Ga4SbAs3 (Cmc21) | PET-OMat-S+D3(BJ) (machine-learned potential) | energy relative to the P63mc order 2.464 meV/atom
SrCaNI (#164), ordered P3m1 structure with 50% unlike-atom pairs | PBEsol+D3 (remark: doubtful: it includes the strain energy of another functional's geometry) | energy relative to the P63mc order 0.544 meV/atom
antimony selenide bromide (SbSeBr) (#156), ordered P3m1 structure with 25% unlike-atom pairs | LDA (remark: doubtful: it includes the strain energy of another functional's geometry) | energy relative to the P63mc order 144.2 meV/atom
ordered GaTe₀.₅Se₀.₅ (#164), ordered P3̄m1 structure with 0% unlike-atom pairs | rev-vdW-DF2 | energy relative to the P63mc order 0.391 meV/atom